1. TiSi3O8 (space group Immm): PBE (remark: doubtful: it includes the strain energy of another functional's geometry) E_form -2.6 eV/atom
2. HfSiC2 (space group R3m): PBEsol (remark: doubtful) E_form 0.0 eV/atom